{"compound": "Ca₃Ge₃O₁₂Sc₂", "space_group": "Ia-3d, #230", "method": "r²SCAN+U, scaled to measurement", "Eem(Mn²⁺) from r²SCAN+U [eV]": 2.20}